Simulation summary

ordered TiGe0.5Si1.5 (space group P4/mmm, #123) was studied in r2SCAN, where its density of states within about 0.4 eV of the Fermi energy equals 0.704 states/eV per atom.
Ga2InNSb2 (space group Imm2, #44) was studied in LDA (remark: without LO-TO splitting), where its highest phonon wavenumber at q = 0 (without LO–TO splitting) equals 591 1/cm.
MoNbAl2 (space group P4/mmm, #123) was studied in RPA@r²SCAN, where its heat of formation equals -0.2 eV/atom.
Within PBEsol, strontium nitride bromide (Sr2NBr) (space group R-3m, #166) is found to have a bulk modulus B of 50 GPa.
Within SCAN+rVV10, LiInSi2O6 (space group C222, #21) (remark: doubtful) is found to have a direction-averaged hole mass m_h (harmonic mean) of 2.402 m_e.
Pb2Nb2O7 (space group Cmc21, #36) was studied in r²SCAN+rVV10, where its electron effective mass m* equals 1.22 m_e.
Within PBEsol, Ba3SrHf2Se6S2 (space group C2, #5) is found to have a bulk modulus B of 32 GPa.
TaW2Ti2 (space group I4/mmm) (on the lattice of TaW2Mo2) was studied in PBEsol, where its phonon-limited in-plane resistivity ρ_ab at 300 K equals 28.77 micro-ohm cm, its phonon-limited resistivity along the c axis at 300 K equals 57.30 micro-ohm cm, its electron-phonon mass enhancement parameter λ equals 1.112 and its electron mean free path λ (300 K) equals 2.227 nm.